{"formula": "Ni3Sr6NaO12", "sg": "C2, No. 5", "xc": "r2SCAN+U", "mass density [g/cm³]": 5.34}
{"formula": "Al4Os2Ru3Fe", "sg": "P4/mmm, No. 123", "xc": "r²SCAN", "mass density [g/cm³]": 10.64, "E_compound − E_competing phases [meV atom⁻¹]": 25, "cohesive energy [eV per atom]": 5.92, "density of states at the Fermi level [per eV per atom]": 0.68}
{"formula": "WAu2SiTe5", "sg": "R3m, No. 160", "xc": "r2SCAN+rVV10", "mass density [g/cm³]": 8.07, "E_compound − E_competing phases [meV atom⁻¹]": 67, "cohesive energy [eV per atom]": 3.76}
{"formula": "Ru2O5", "sg": "C2/c, No. 15", "xc": "r²SCAN", "mass density [g/cm³]": 6.33, "E_compound − E_competing phases [meV atom⁻¹]": -4, "cohesive energy [eV per atom]": 4.86}
{"formula": "TlRb2CsAt4", "sg": "R-3m, No. 166", "xc": "r2SCAN+rVV10", "mass density [g/cm³]": 6.28, "E_compound − E_competing phases [meV atom⁻¹]": 14}
{"formula": "Mo2SiO5", "sg": "R-3, No. 148", "xc": "r²SCAN", "mass density [g/cm³]": 5.26, "E_compound − E_competing phases [meV atom⁻¹]": 38, "cohesive energy [eV per atom]": 6.05, "density of states at the Fermi level [per eV per atom]": 0.04}
{"formula": "Zr3Ni4Bi4", "sg": "P-43m", "xc": "r²SCAN", "mass density [g/cm³]": 9.43, "E_compound − E_competing phases [meV atom⁻¹]": 36, "cohesive energy [eV per atom]": 4.47}
{"formula": "BiYSr2Se5", "sg": "P-1, No. 2", "xc": "r²SCAN", "mass density [g/cm³]": 5.08, "E_compound − E_competing phases [meV atom⁻¹]": 17, "cohesive energy [eV per atom]": 4.29}
{"formula": "GaNi3Si2", "sg": "P6/mmm, No. 191", "xc": "r²SCAN", "mass density [g/cm³]": 6.47, "E_compound − E_competing phases [meV atom⁻¹]": 13, "cohesive energy [eV per atom]": 4.81, "density of states at the Fermi level [per eV per atom]": 0.31}
{"formula": "ScAg3GeO5", "sg": "P21/c, No. 14", "xc": "r²SCAN", "mass density [g/cm³]": 6.45, "E_compound − E_competing phases [meV atom⁻¹]": 82, "cohesive energy [eV per atom]": 4.59}
{"formula": "Mg3ZrO5", "sg": "C2/m", "xc": "r²SCAN", "mass density [g/cm³]": 4.00, "E_compound − E_competing phases [meV atom⁻¹]": 149, "cohesive energy [eV per atom]": 5.86}
{"formula": "CaBi", "sg": "P63/mmc", "xc": "r²SCAN", "mass density [g/cm³]": 6.03, "cohesive energy [eV per atom]": 3.12, "density of states at the Fermi level [per eV per atom]": 0.042}
{"formula": "BiMg2", "sg": "P-3m1, No. 164", "xc": "r²SCAN", "mass density [g/cm³]": 4.49, "cohesive energy [eV per atom]": 2.06, "density of states at the Fermi level [per eV per atom]": 0.015}
{"formula": "BaAu2NbS4", "sg": "P1", "xc": "r²SCAN", "mass density [g/cm³]": 6.46, "E_compound − E_competing phases [meV atom⁻¹]": 44, "cohesive energy [eV per atom]": 4.50, "density of states at the Fermi level [per eV per atom]": 0.12}
{"formula": "Sn2GeO4", "sg": "P21/c, No. 14", "xc": "r2SCAN+rVV10", "mass density [g/cm³]": 5.28, "E_compound − E_competing phases [meV atom⁻¹]": 148, "cohesive energy [eV per atom]": 4.73}
{"formula": "CrTiC2", "sg": "P63/mmc, No. 194", "case": "NM calculation", "xc": "r²SCAN", "mass density [g/cm³]": 5.68, "cohesive energy [eV per atom]": 6.28, "density of states at the Fermi level [per eV per atom]": 0.077}
{"formula": "Zr6Si", "sg": "Fmmm, No. 69", "xc": "r²SCAN", "mass density [g/cm³]": 6.26, "E_compound − E_competing phases [meV atom⁻¹]": 31, "cohesive energy [eV per atom]": 5.87, "density of states at the Fermi level [per eV per atom]": 0.67}
{"formula": "SnMo2O5", "sg": "Cc", "xc": "r2SCAN+rVV10", "mass density [g/cm³]": 6.01, "E_compound − E_competing phases [meV atom⁻¹]": 165, "cohesive energy [eV per atom]": 5.53, "density of states at the Fermi level [per eV per atom]": 0.08}
{"formula": "Ni2La5SrN6", "sg": "P4mm, No. 99", "xc": "r²SCAN", "mass density [g/cm³]": 6.59, "E_compound − E_competing phases [meV atom⁻¹]": 21, "cohesive energy [eV per atom]": 5.47, "density of states at the Fermi level [per eV per atom]": 0.37}
{"formula": "AcRhO3", "sg": "Pnma", "xc": "r²SCAN", "mass density [g/cm³]": 9.56, "E_compound − E_competing phases [meV atom⁻¹]": -82, "cohesive energy [eV per atom]": 5.85}
{"formula": "Lu2BeO4", "sg": "I4/mmm", "xc": "r²SCAN", "mass density [g/cm³]": 10.19, "E_compound − E_competing phases [meV atom⁻¹]": 209, "cohesive energy [eV per atom]": 6.80}
{"formula": "Pt2Y2Te5", "sg": "R-3m, No. 166", "xc": "r2SCAN+rVV10", "mass density [g/cm³]": 7.74, "E_compound − E_competing phases [meV atom⁻¹]": 128, "cohesive energy [eV per atom]": 4.70, "density of states at the Fermi level [per eV per atom]": 0.40}
{"formula": "RuRh2Te6", "sg": "Pnma, No. 62", "xc": "r2SCAN+rVV10", "mass density [g/cm³]": 8.37, "E_compound − E_competing phases [meV atom⁻¹]": 21, "cohesive energy [eV per atom]": 4.14, "density of states at the Fermi level [per eV per atom]": 0.32}
{"formula": "Tc7Nb11O52", "sg": "P3, No. 143", "xc": "r²SCAN", "mass density [g/cm³]": 4.06, "E_compound − E_competing phases [meV atom⁻¹]": 38, "cohesive energy [eV per atom]": 5.91}